Simulation summary

tantalum tungsten arsenide (Ta5WAs2) (Immm) by r2SCAN meta-GGA (remark: metallic, and in good metals electrons carry most of the heat) -> bulk/shear modulus ratio 2.49, longitudinal elastic wave velocity (vl) 4.57 km s⁻¹, speed of sound (transverse waves) 2.34 km s⁻¹, mean sound velocity vm 2.62 km s⁻¹, characteristic Debye temperature Θ 299 K, minimum lattice thermal conductivity κ_min 0.76 W/(m·K)
VGa2Al (I-4m2) by r2SCAN meta-GGA (remark: metallic, and in good metals electrons carry most of the heat) -> bulk/shear modulus ratio 1.32, longitudinal elastic wave velocity (vl) 6.51 km s⁻¹, speed of sound (transverse waves) 3.99 km s⁻¹, mean sound velocity vm 4.41 km s⁻¹, characteristic Debye temperature Θ 540 K, minimum lattice thermal conductivity κ_min 1.4 W/(m·K)
CaPdP (P-6m2) by r2SCAN meta-GGA -> bulk/shear modulus ratio 2.34, longitudinal elastic wave velocity (vl) 5.25 km s⁻¹, speed of sound (transverse waves) 2.74 km s⁻¹, mean sound velocity vm 3.06 km s⁻¹, characteristic Debye temperature Θ 337 K, minimum lattice thermal conductivity κ_min 0.81 W/(m·K)
CaZr4Pd5 intermetallic (P4/mmm) by r2SCAN meta-GGA (remark: metallic, and in good metals electrons carry most of the heat) -> bulk/shear modulus ratio 3.64, longitudinal elastic wave velocity (vl) 4.29 km s⁻¹, speed of sound (transverse waves) 1.92 km s⁻¹, mean sound velocity vm 2.17 km s⁻¹, characteristic Debye temperature Θ 240 K, minimum lattice thermal conductivity κ_min 0.62 W/(m·K)